When W on In's site next to a vacancy of Zn in InGaZnO4 (P2/m) (Ga and Zn ordered in rows, charge +1, on the In site with 6 O at 2.17 to 2.23 Å, atom: O with 1 W at 1.82 Å and 2 In at 2.24 to 2.28 Å, 1.8 Å from the defect) is calculated with HSE06 ΔSCF on r2SCAN geometries (remark: such values missed their lab check), the O 1s BE shift referenced to the same crystallographic site in the pristine host is 1.13 eV and the O 1s BE shift referenced to the mean over O sites in the pristine host is 0.90 eV.
We ran r2SCAN on r2SCAN+rVV10 geometries on an isolated slab with 5 metal-atom layers built from bulk P21/c ZrO2 in the (-111) orientation (double-sided H2O adsorption, 5 per side per 44 Å² cell) (remark: not checked against measurements; some molecules are loosely bound and turn easily; sensitive to the arrangement of H) and found that its vacuum-level difference ΔE_vac between the two sides (absolute value) is 0.00 eV.